Ti4Rh15Sn (P4/mmm); r2SCAN meta-GGA; cell volume per atom: 14.2 A^3/atom
C7H6O5 (P2_1/c, monoclinic); r2SCAN+rVV10; cell volume per atom: 8.7 A^3/atom
Co3La4Ge8 (Pmm2, orthorhombic); r2SCAN meta-GGA; cell volume per atom: 20.5 A^3/atom
RhCoTi2 (P4/mmm, tetragonal); r2SCAN meta-GGA; cell volume per atom: 14.1 A^3/atom